We ran r2SCAN on NaHfO(AsO<sub>4</sub>) (space group Pna2<sub>1</sub>, #33) and found that its compression modulus is 38 GPa.
We ran r²SCAN+rVV10 on Sr<sub>2</sub>Pd (space group R-3m, #166) and found that its compression modulus is 19 GPa.
We ran r2SCAN on TiW<sub>2</sub>Cd (space group P4/nmm, #129) and found that its compression modulus is 152 GPa.
When Mg<sub>5</sub>Zn<sub>11</sub>O(OH)<sub>15</sub>F<sub>15</sub> (space group P1, #1) is calculated with r2SCAN, the compression modulus is 98 GPa.
We ran r2SCAN on ZrNiAs (space group Pnma, #62) and found that its compression modulus is 171 GPa.
We ran r²SCAN+D3 on Ti<sub>5</sub>SbSe<sub>3</sub> (space group Cm, #8) and found that its compression modulus is 69 GPa.
When barium platinate (space group C2/m) is calculated with r2SCAN, the compression modulus is 84 GPa.
When M′-NdTaO<sub>4</sub> is calculated with r2SCAN, the compression modulus is 159 GPa.